DFT results

normal spinel Mg2TiO4 (space group Fd-3m) (temperature: 300) was studied in r2SCAN+U, where its lattice thermal conductivity along c at 300 K by the Boltzmann equation in r2SCAN+U equals 28.48 W/(m K).